formula; case; theory; remark; quadrupole coupling C_Q of ¹⁷O [MHz]
am-InGaZnO4; "O atom (bonded to 1 In, 1 Ga and 2 Zn; 3.04 Å from the defect) at an O vacancy holding one H (charge -1; as H on metal; the missing O was bonded to 1 In, 1 Ga and 1 Zn; nearest metals In at 1.9 Å, Ga at 2.1 Å, Zn at 2.1 Å, Ga at 2.8 Å and Ga at 3.2 Å)"; LAK on r2SCAN geometries; "such values missed their lab check; a learned potential made the glass; it may ionize in a larger cell; metals trap two of the electrons, and in HSE06 such forms are almost never as stable as charge +1"; -2.91